Formula, Symmetry, Functional, "Theoretical direct gap Eg,dir with spin-orbit coupling included [eV]"
CsAcTiO4 (cesium actinium titanium oxide), "P2_1/m, monoclinic", r2SCAN, 4.84